{"compound": "aqueous conversion of [WCl(OH)3(H2O)2] (distorted octahedral, triplet) to [WOCl(OH)(H2O)3] (octahedral, singlet)", "system": "balanced by liquid water", "method": "ωB97M-V/SMD//B3LYP-D4 with no outer waters", "remark": "not checked against measurements", "standard Gibbs energy change at 25 °C [kJ/mol]": 43.1}
{"compound": "aqueous conversion of [Co(C6H6NO6)(H2O)2]⁻ (distorted octahedral, quartet, ligand bound by 1 amine N and 3 carboxyl O) to [Co(C6H6NO6)(H2O)]⁻ (trigonal bipyramidal, quartet, ligand bound by 1 amine N and 3 carboxyl O)", "system": "balanced by liquid water; ligand, in any protonation state: nitrilotriacetate", "method": "LC-ωPBE-D3(BJ)/SMD//B3LYP-D4 with no outer waters", "remark": "not checked against measurements", "standard Gibbs energy change at 25 °C [kJ/mol]": -13.1}
{"compound": "aqueous conversion of [Ce(C8H4O4)(H2O)8]⁺ (tricapped trigonal prismatic, doublet, ligand bound by 1 carboxyl O) to [Ce(C8H4O4)(H2O)6]⁺ (square antiprismatic, doublet, ligand bound by 2 carboxyl O)", "system": "balanced by liquid water; ligand, in any protonation state: phthalate", "method": "ωB97M-V/SMD//B3LYP-D4 with no outer waters", "remark": "not checked against measurements", "standard Gibbs energy change at 25 °C [kJ/mol]": -14.8}
{"compound": "aqueous conversion of [Hf(C6H5O)(OH)(H2O)6]²⁺ (dodecahedral, singlet, ligand bound by 1 phenolic O) to [Hf(C6H5O)(OH)(H2O)5]²⁺ (pentagonal bipyramidal, singlet, ligand bound by 1 phenolic O)", "system": "balanced by liquid water; ligand, in any protonation state: phenolate", "method": "PBE0-D3(BJ)/SMD//B3LYP-D4 with no outer waters", "remark": "not checked against measurements", "standard Gibbs energy change at 25 °C [kJ/mol]": 2.3}
{"compound": "aqueous conversion of [ReO2(C6H6O7)(OH)(H2O)] (distorted octahedral, singlet, ligand bound by 1 alcohol O and 1 carboxyl O, protonated at carboxyl O ×2) to [ReO2(C6H6O7)(OH)] (octahedral, singlet, ligand bound by 1 alcohol O and 2 carboxyl O, protonated at carboxyl O ×2)", "system": "balanced by liquid water; ligand, in any protonation state: citrate", "method": "PBE0-D3(BJ)/SMD//B3LYP-D4 with no outer waters", "remark": "not checked against measurements", "standard Gibbs energy change at 25 °C [kJ/mol]": -14.7}
{"compound": "aqueous conversion of [Ce(C7H3NO4)(H2O)6]⁺ (capped square antiprismatic, doublet, ligand bound by 2 carboxyl O and 1 ring N) to [Ce(C7H3NO4)(H2O)5]⁺ (dodecahedral, doublet, ligand bound by 2 carboxyl O and 1 ring N)", "system": "balanced by liquid water; ligand, in any protonation state: dipicolinate", "method": "LC-ωPBE-D3(BJ)/SMD//B3LYP-D4 with no outer waters", "remark": "not checked against measurements", "standard Gibbs energy change at 25 °C [kJ/mol]": -3.2}
{"compound": "aqueous conversion of [VO(NH3)(OH)(H2O)3]⁺ (distorted octahedral, doublet) to [VO(NH3)(OH)(H2O)2]⁺ (trigonal bipyramidal, doublet)", "system": "balanced by liquid water", "method": "LC-ωPBE-D3(BJ)/SMD//B3LYP-D4 with no outer waters", "remark": "not checked against measurements", "standard Gibbs energy change at 25 °C [kJ/mol]": -3.4}
{"compound": "aqueous conversion of [Cu(C10H8N2)(H2O)4]²⁺ (octahedral, doublet, ligand bound by 2 ring N) to [Cu(C10H8N2)(H2O)3]²⁺ (square pyramidal, doublet, ligand bound by 2 ring N)", "system": "balanced by liquid water; ligand, in any protonation state: 2,2′-bipyridine", "method": "PBE0-D3(BJ)/SMD//B3LYP-D4 with no outer waters", "remark": "not checked against measurements", "standard Gibbs energy change at 25 °C [kJ/mol]": 2.8}
{"compound": "aqueous conversion of [Hf(C7H4O3)(H2O)6]²⁺ (square antiprismatic, singlet, ligand bound by 1 carboxyl O and 1 phenolic O) to [Hf(C7H5O3)(OH)(H2O)4]²⁺ (pentagonal bipyramidal, singlet, ligand bound by 1 carboxyl O and 1 phenolic O, protonated at carboxyl O)", "system": "balanced by liquid water; ligand, in any protonation state: salicylate", "method": "ωB97M-V/SMD//B3LYP-D4 with no outer waters", "remark": "not checked against measurements", "standard Gibbs energy change at 25 °C [kJ/mol]": -6.7}
{"compound": "the aqueous conversion of [Y(H3SiO4)2(H2O)6]⁺ (dodecahedral, singlet, ligand bound by 2 O, protonated at O ×6) to [Y(H3SiO4)2(H2O)5]⁺ (pentagonal bipyramidal, singlet, ligand bound by 2 O, protonated at O ×6)", "system": "balanced by liquid water; ligand, in any protonation state: silicate", "method": "ωB97M-V/SMD//B3LYP-D4 with no outer waters", "remark": "not checked against measurements", "standard Gibbs energy change at 25 °C [kJ/mol]": 2.4}
{"compound": "aqueous conversion of [Zr(C3H7NO2)(OH)4(H2O)] (octahedral, singlet, ligand bound by 1 carboxyl O, protonated at amine N) to [Zr(C3H6NO2)(OH)3(H2O)] (octahedral, singlet, ligand bound by 1 amine N and 1 carboxyl O)", "system": "balanced by liquid water; ligand, in any protonation state: β-alaninate", "method": "ωB97M-V/SMD//B3LYP-D4 with 12 explicit outer waters and a learned potential's vibrations", "remark": "not checked against measurements; unsure by about 10 kJ/mol", "standard Gibbs energy change at 25 °C [kJ/mol]": 23.0}
{"compound": "aqueous conversion of [Hg(C2H3O2)2(H2O)4] (octahedral, singlet, ligand bound by 2 carboxyl O) to [Hg(C2H3O2)2(H2O)3] (square pyramidal, singlet, ligand bound by 2 carboxyl O)", "system": "balanced by liquid water; ligand, in any protonation state: acetate", "method": "ωB97M-V/SMD//B3LYP-D4 with 12 explicit outer waters and a learned potential's vibrations", "remark": "not checked against measurements; unsure by about 10 kJ/mol", "standard Gibbs energy change at 25 °C [kJ/mol]": 3.0}
{"compound": "the aqueous conversion of [Bi(C6H5O2)(H2O)6]²⁺ (distorted pentagonal bipyramidal, singlet, ligand bound by 1 phenolic O, protonated at phenolic O) to [Bi(C6H5O2)(H2O)5]²⁺ (pentagonal bipyramidal, singlet, ligand bound by 1 phenolic O and 1 phenolic OH, protonated at coordinated phenolic O)", "system": "balanced by liquid water; ligand, in any protonation state: catecholate", "method": "r2SCAN-D4/SMD//B3LYP-D4 with no outer waters", "remark": "not checked against measurements", "standard Gibbs energy change at 25 °C [kJ/mol]": -11.1}
{"compound": "aqueous conversion of [Ce(C4H5NO4)(H2O)6]⁺ (tricapped trigonal prismatic, doublet, ligand bound by 1 amine N and 2 carboxyl O) to [Ce(C4H6NO4)(OH)(H2O)5]⁺ (square antiprismatic, doublet, ligand bound by 2 carboxyl O, protonated at amine N)", "system": "balanced by liquid water; ligand, in any protonation state: iminodiacetate", "method": "r2SCAN-D4/SMD//B3LYP-D4 with no outer waters", "remark": "not checked against measurements; a structure keeps a stray imaginary mode; Ce's f orbital was held fixed, which can move it by several kJ/mol", "standard Gibbs energy change at 25 °C [kJ/mol]": 20.1}
{"compound": "aqueous conversion of [Hg(C3H3O4)(H2O)4]⁺ (distorted trigonal bipyramidal, singlet, ligand bound by 1 carboxyl O, protonated at carboxyl O) to [Hg(C3H3O4)(H2O)5]⁺ (octahedral, singlet, ligand bound by 1 carboxyl O, protonated at carboxyl O)", "system": "balanced by liquid water; ligand, in any protonation state: malonate", "method": "r2SCAN-D4/SMD//B3LYP-D4 with no outer waters", "remark": "not checked against measurements", "standard Gibbs energy change at 25 °C [kJ/mol]": 3.5}
{"compound": "aqueous conversion of [Zr(C2H3O2)(OH)2(H2O)5]⁺ (dodecahedral, singlet, ligand bound by 1 carboxyl O) to [Zr(C2H3O2)(OH)2(H2O)4]⁺ (dodecahedral, singlet, ligand bound by 2 carboxyl O)", "system": "balanced by liquid water; ligand, in any protonation state: acetate", "method": "ωB97M-V/SMD//B3LYP-D4 with 12 explicit outer waters and a learned potential's vibrations", "remark": "not checked against measurements; unsure by about 10 kJ/mol", "standard Gibbs energy change at 25 °C [kJ/mol]": 10.0}
{"compound": "aqueous conversion of [Cu(C6H6NO6)(H2O)2]⁻ (octahedral, doublet, ligand bound by 1 amine N and 3 carboxyl O) to [Cu(C6H6NO6)(H2O)]⁻ (trigonal bipyramidal, doublet, ligand bound by 1 amine N and 3 carboxyl O)", "system": "balanced by liquid water; ligand, in any protonation state: nitrilotriacetate", "method": "r2SCAN-D4/SMD//B3LYP-D4 with no outer waters", "remark": "not checked against measurements", "standard Gibbs energy change at 25 °C [kJ/mol]": -8.3}
{"compound": "aqueous conversion of [Au(SO4)2(H2O)2]⁻ (square planar, singlet, ligand bound by 2 sulfuryl O) to [Au(HSO4)(SO4)(OH)(H2O)]⁻ (square planar, singlet, ligand bound by 2 sulfuryl O, protonated at sulfuryl O)", "system": "balanced by liquid water; ligand, in any protonation state: sulfate", "method": "LC-ωPBE-D3(BJ)/SMD//B3LYP-D4 with no outer waters", "remark": "not checked against measurements", "standard Gibbs energy change at 25 °C [kJ/mol]": -1.3}
{"compound": "aqueous conversion of [Sn(C2H6O7P2)(OH)(H2O)]⁻ (distorted seesaw, singlet, ligand bound by 2 phosphoryl O, protonated at alcohol O and phosphoryl O ×2) to [Sn(C2H5O7P2)(H2O)2]⁻ (seesaw, singlet, ligand bound by 2 phosphoryl O, protonated at alcohol O and phosphoryl O)", "system": "balanced by liquid water; ligand, in any protonation state: 1-hydroxyethane-1,1-diphosphonate", "method": "r2SCAN-D4/SMD//B3LYP-D4 with no outer waters", "remark": "not checked against measurements", "standard Gibbs energy change at 25 °C [kJ/mol]": 8.1}
{"compound": "aqueous conversion of [Ti(H3SiO4)2(OH)3(H2O)]⁻ (octahedral, singlet, ligand bound by 2 O, protonated at O ×6) to [TiO(H3SiO4)2(OH)]⁻ (tetrahedral, singlet, ligand bound by 2 O, protonated at O ×6)", "system": "balanced by liquid water; ligand, in any protonation state: silicate", "method": "PBE0-D3(BJ)/SMD//B3LYP-D4 with no outer waters", "remark": "not checked against measurements", "standard Gibbs energy change at 25 °C [kJ/mol]": -28.3}
{"compound": "aqueous conversion of [TaOF2(OH)2(H2O)]⁻ (distorted octahedral, singlet) to [TaF2(OH)4]⁻ (octahedral, singlet)", "system": "balanced by liquid water", "method": "PBE0-D3(BJ)/SMD//B3LYP-D4 with no outer waters", "remark": "not checked against measurements", "standard Gibbs energy change at 25 °C [kJ/mol]": 1.8}
{"compound": "the aqueous conversion of [Mn(C2H3N3)2(H2O)4]²⁺ (octahedral, sextet, ligand bound by 2 ring N, protonated at ring N ×2) to [Mn(C2H3N3)2(H2O)3]²⁺ (trigonal bipyramidal, sextet, ligand bound by 2 ring N, protonated at ring N ×2)", "system": "balanced by liquid water; ligand, in any protonation state: 1,2,4-triazole", "method": "r2SCAN-D4/SMD//B3LYP-D4 with no outer waters", "remark": "not checked against measurements", "standard Gibbs energy change at 25 °C [kJ/mol]": 17.0}
{"compound": "aqueous conversion of [Sn(C6H6O7)(H2O)] (distorted seesaw, singlet, ligand bound by 1 alcohol OH and 2 carboxyl O, protonated at carboxyl O and coordinated alcohol O) to [Sn(C6H6O7)(H2O)] (seesaw, singlet, ligand bound by 1 alcohol O and 2 carboxyl O, protonated at carboxyl O ×2)", "system": "ligand, in any protonation state: citrate", "method": "r2SCAN-D4/SMD//B3LYP-D4 with no outer waters", "remark": "not checked against measurements", "standard Gibbs energy change at 25 °C [kJ/mol]": -2.2}
{"compound": "aqueous conversion of [Mo(C2H5O7P2)(OH)(H2O)3]⁻ (octahedral, quartet, ligand bound by 2 phosphoryl O, protonated at alcohol O and phosphoryl O) to [Mo(C2H4O7P2)(H2O)3]⁻ (octahedral, quartet, ligand bound by 1 alcohol O and 2 phosphoryl O, protonated at phosphoryl O)", "system": "balanced by liquid water; ligand, in any protonation state: 1-hydroxyethane-1,1-diphosphonate", "method": "r2SCAN-D4/SMD//B3LYP-D4 with no outer waters", "remark": "not checked against measurements", "standard Gibbs energy change at 25 °C [kJ/mol]": 10.1}
{"compound": "the aqueous conversion of [Co(C2H6NO)(H2O)4]²⁺ (octahedral, singlet, ligand bound by 1 alcohol O and 1 amine N) to [Co(C2H7NO)(OH)(H2O)3]²⁺ (octahedral, singlet, ligand bound by 1 alcohol OH and 1 amine N, protonated at coordinated alcohol O)", "system": "balanced by liquid water; ligand, in any protonation state: ethanolamine", "method": "PBE0-D3(BJ)/SMD//B3LYP-D4 with no outer waters", "remark": "not checked against measurements", "standard Gibbs energy change at 25 °C [kJ/mol]": 5.3}
{"compound": "aqueous conversion of [Ge(C2H2O3)(OH)4]²⁻ (octahedral, singlet, ligand bound by 1 alcohol O and 1 carboxyl O) to [Ge(C2H2O3)(OH)4]²⁻ (trigonal bipyramidal, singlet, ligand bound by 1 alcohol O)", "system": "ligand, in any protonation state: glycolate", "method": "r2SCAN-D4/SMD//B3LYP-D4 with no outer waters", "remark": "not checked against measurements", "standard Gibbs energy change at 25 °C [kJ/mol]": 14.0}
{"compound": "the aqueous conversion of [Zr(C4H5NO4)(OH)2(H2O)2] (distorted pentagonal bipyramidal, singlet, ligand bound by 1 amine N and 2 carboxyl O) to [Zr(C4H6NO4)(OH)3(H2O)2] (octahedral, singlet, ligand bound by 1 carboxyl O, protonated at amine N)", "system": "balanced by liquid water; ligand, in any protonation state: L-aspartate", "method": "r2SCAN-D4/SMD//B3LYP-D4 with no outer waters", "remark": "not checked against measurements", "standard Gibbs energy change at 25 °C [kJ/mol]": 5.8}
{"compound": "aqueous conversion of [Ce(CH3O3S)(H2O)8]²⁺ (tricapped trigonal prismatic, doublet, ligand bound by 1 sulfuryl O) to [Ce(CH3O3S)(H2O)7]²⁺ (square antiprismatic, doublet, ligand bound by 1 sulfuryl O)", "system": "balanced by liquid water; ligand, in any protonation state: methanesulfonate", "method": "r2SCAN-D4/SMD//B3LYP-D4 with no outer waters", "remark": "not checked against measurements; Ce's f orbital was held fixed, which can move it by several kJ/mol", "standard Gibbs energy change at 25 °C [kJ/mol]": 0.3}
{"compound": "aqueous conversion of [Cu(C3H4N2)2(OH)(H2O)2]⁺ (square pyramidal, doublet, ligand bound by 2 ring N, protonated at ring N ×2) to [Cu(C3H4N2)2(OH)(H2O)]⁺ (square planar, doublet, ligand bound by 2 ring N, protonated at ring N ×2)", "system": "balanced by liquid water; ligand, in any protonation state: pyrazole", "method": "LC-ωPBE-D3(BJ)/SMD//B3LYP-D4 with no outer waters", "remark": "not checked against measurements", "standard Gibbs energy change at 25 °C [kJ/mol]": -0.2}
{"compound": "the aqueous conversion of [Ce(H2NSO3)(H2O)8]²⁺ (tricapped trigonal prismatic, doublet, ligand bound by 1 sulfuryl O) to [Ce(H2NSO3)(H2O)7]²⁺ (tricapped trigonal prismatic, doublet, ligand bound by 1 amide N and 1 sulfuryl O)", "system": "balanced by liquid water; ligand, in any protonation state: sulfamate", "method": "PBE0-D3(BJ)/SMD//B3LYP-D4 with no outer waters", "remark": "not checked against measurements", "standard Gibbs energy change at 25 °C [kJ/mol]": 7.1}
{"compound": "aqueous conversion of [Hf(C2H3O2)(OH)2(H2O)4]⁺ (distorted dodecahedral, singlet, ligand bound by 2 carboxyl O) to [Hf(C2H3O2)(OH)2(H2O)2]⁺ (octahedral, singlet, ligand bound by 2 carboxyl O)", "system": "balanced by liquid water; ligand, in any protonation state: acetate", "method": "ωB97M-V/SMD//B3LYP-D4 with no outer waters", "remark": "not checked against measurements", "standard Gibbs energy change at 25 °C [kJ/mol]": 5.2}
{"compound": "aqueous conversion of [Hg(C2H8N2)(OH)(H2O)]⁺ (distorted seesaw, singlet, ligand bound by 2 amine N) to [Hg(C2H8N2)(OH)]⁺ (T-shaped, singlet, ligand bound by 2 amine N)", "system": "balanced by liquid water; ligand, in any protonation state: ethylenediamine", "method": "r2SCAN-D4/SMD//B3LYP-D4 with no outer waters", "remark": "not checked against measurements", "standard Gibbs energy change at 25 °C [kJ/mol]": -4.3}